Computed values

Within transition-state theory on rev-vdW-DF2//r2SCAN+rVV10 (no better than guessing on published processes), the initial uptake of bis(ethylcyclopentadienyl)ruthenium after the inhibitor 1,2,4-triazole (100 Pa; a layer with a one-molecule gap in each cell wherever it stays) on bare Ru(0001) versus methylated amorphous SiO2 (a model of SiOCH), with 2.8 Si-CH3 and 1.4 OH per nm² (precursor at 10 Pa) (remark: this method missed its lab check on sticking probabilities; first steps on ideal surfaces, not a film's selectivity; one patch of a glass that a learned potential made; the slab may have a lower form; this approach missed its lab check on selectivity; uptake on Ru(0001) may be too high; uptake on SiOCH may be too high) is found to have a log10 of the uptake rate on Ru(0001) over that on SiOCH (250 °C) of 17.0 and a log10 of the uptake rate on Ru(0001) over that on SiOCH (350 °C) of 13.6.